Task: estimate the HSE06 result for a Ge atom (bonded to 3 Si at 2.41 to 2.46 Å; 3.5 Å from the defect's centre; 0.5 Å into the Si0.5Ge0.5 from the interface) at a Si vacancy (charge -2; 2.0 Å into the Si from the interface) in a stack of fully strained Si₀.₅Ge₀.₅ on Si(001) (remark: one small model of the interface).
Answer: germanium partial atomic charge (IAO scheme, ground state) -0.23 e

Task: estimate the HSE06 result for a Ge atom (bonded to 1 H at 1.62 Å and 3 Ge at 2.44 Å; bonded to the added H; 3.9 Å into the Ge from the interface) at interstitial H (charge -1; 5.0 Å into the Ge from the interface) in a stack of GeO2 on Ge(001) (remark: one small model of the interface).
Answer: germanium partial atomic charge (IAO scheme, ground state) 0.06 e

Task: estimate the HSE06 result for a Ge atom (bonded to 2 Si at 2.40 to 2.45 Å and 1 Ge at 2.48 Å; 0.0 Å from the defect's centre; 1.0 Å into the Si0.75Ge0.25 from the interface) at a Ge dangling bond (backed by two Si and one Ge) (charge -1; 1.0 Å into the Si0.75Ge0.25 from the interface) in a stack of SiO₂/Si₀.₇₅Ge₀.₂₅(001) stack (unstrained substrate) (remark: one small model of the interface; the alloy is an ordered stand-in).
Answer: germanium partial atomic charge (IAO scheme, ground state) -0.24 e